Computed values

Ta2InAl in I-4m2; DFT-LDA; DOS within ~0.2 eV of E_F: 0.624 states/eV per atom; average Fermi velocity: 4.032 10⁵ m/s
NaCl-type CsI; PET-OMAD-S (machine-learned potential); G_VRH: 3.77 GPa; polycrystalline Young's modulus (Hill): 9.94 GPa; C11: 22.33 GPa; C12: 2.64 GPa; C44: 1.72 GPa; ω_max(Γ) of the simulation cell: 60.04 cm⁻¹; vs experimental value: CsI (CsCl type, Pm-3m): shear modulus = 7.37 GPa (286 K, Hill average of single-crystal elastic constants, ultrasonic pulse); CsI (cubic, Pm-3m): Young's modulus = 18 GPa (polycrystal, 293 K)
orthorhombic Al2MnY in Cmcm; HSE12s; computed energy gap: 0.00 eV
1T-HfSe2 in P-3m1; PET-MAD-S 1.6+D3(BJ) (machine-learned potential); average lattice thermal conductivity at 300 K: 5.614 W m⁻¹ K⁻¹; 300 K lattice thermal conductivity (LTC) transverse to the c axis: 7.759 W m⁻¹ K⁻¹; lattice thermal conductivity in the c direction at 300 K: 1.325 W m⁻¹ K⁻¹; isotopically pure lattice thermal conductivity κ_pure at 300 K, averaged over x, y and z: 5.667 W m⁻¹ K⁻¹
SrB2Se4 in Cccm; GGA-PBEsol; elastic-constant Debye temperature T_D: 264.9 K
monoclinic C2MoN2Ru2W5 in C2; SOGGA; heat of formation: -0.06 eV atom⁻¹
tetragonal Au2PtZn in P4/mmm; HSE; C33: 225.6 GPa; C44: 83.78 GPa; Poisson's ratio from the Hill-averaged bulk and shear moduli: 0.344; longitudinal wave speed c_L in a polycrystal: 3.815 km s⁻¹; shear sound speed (polycrystalline): 1.859 km s⁻¹; elastic-constant Debye temperature T_D: 247.0 K
tetragonal Ga2In3Sb5 in I-4m2; WC (remark: doubtful: it includes the strain energy of another functional's geometry); heat of formation: -0.08 eV atom⁻¹
tetragonal B2BaCPt2 in I4/mmm; AM05; DOS within ~0.2 eV of E_F: 0.163 states/eV per atom
monoclinic GeSiSn in C2/m, ε_biax = -2.4% in the (100) plane, all other strains zero; GFN1-xTB (tight binding) (remark: without LO-TO splitting); maximum zone-center phonon frequency (no LO-TO splitting): 504 cm⁻¹
monoclinic Cl5Cs2FKPd in Cm; HSE; mean atomic volume: 29.7 Å³ per atom
tetragonal Au2MgSc in P4/mmm; HSE (remark: doubtful); average Fermi velocity: 8.061 10⁵ m/s